Simulation summary

B2GP-PLYP-D3(BJ)//ωB97X-D3(BJ) predicts that the gas-phase EI fragmentation LaCl2 + e⁻ → [LaCl]⁺ + Cl + 2e⁻ (remark: not checked against measurements) has a thermochemical threshold energy at 0 K of 10.94 eV. r²SCAN with semicore states predicts that a Zn atom (bonded to 4 O at 1.89 to 2.05 Å) in amorphous In-Ga-Zn oxide (In:Ga:Zn = 4:2:3) (defect-free, quenched sample 3) (remark: such values missed their lab check; a learned potential made the glass) has a quadrupole coupling C_Q of ⁶⁷Zn of -19.9 MHz. a collision-limit estimate on ωB97M(2)//PBE0-D3(BJ) with Lindemann falloff predicts that the gas-phase reaction cyclo[C(CH2CH3)(SiI3)CHCHCHCH] → cyclo[C(CH2CH3)(SiI2)CHCHCHCH] + I (remark: not checked against measurements) has a log10 of an upper bound on the rate constant in s⁻¹ (300 °C, in 100 Pa of N2) of -9.6. DFT-r2SCAN gives Ti_Ta in a-TaC (mean over sites) (remark: a learned potential made the glass) a Bader charge of Ti of 1.53 e, a Bader volume of Ti of 9.9 Å³, a magnetic moment of Ti of 0.0 μB and a distance from Ti to its nearest atom of 2.15 Å. DFT-PBEsol predicts that Li2PdIn (F-43m, no. 216) (r2SCAN structure) has a product ρλ of resistivity and mean free path (constant mean free path) of 9.06 ×10⁻¹⁶ Ω m². PBE0-D3(BJ)//ωB97X-D3(BJ) predicts that the dissociative attachment process e + HfCl4 → Cl + HfCl3⁻ in the gas phase (remark: not checked against measurements) has a thermochemical threshold energy at 0 K of 3.98 eV. ωB97M-V//ωB97X-D3(BJ) gives the gas-phase ion-pair formation e⁻ + IrO(OH) → Ir(OH)⁺ + O⁻ + e⁻ (remark: not checked against measurements; unsure, as CCSD(T) disagrees) a thermochemical threshold energy at 0 K of 12.79 eV. r²SCAN ΔSCF predicts that an O atom (neighbours Zn at 1.83 Å (which has 3 O), Zn at 1.86 Å (4 O), Zn at 1.91 Å (4 O); 2.89 Å from the defect) at an O vacancy (charge +2; the missing O was bonded to 1 In, 1 Ga and 1 Zn; nearest metals Zn at 2.2 Å, Ga at 3.0 Å, Zn at 3.4 Å, In at 3.4 Å and Zn at 3.4 Å) in low-density amorphous InGaZnO4 (5.24 g/cm³) (remark: not checked against measurements; a learned potential made the glass; the structure isn't a minimum in HSE06; includes a lasting rearrangement of the glass; without the cell's charged background, about 0.2 eV higher per unit of positive charge) has a core-level O 1s binding-energy shift (relative to its element's mean in the defect-free film) of -0.97 eV.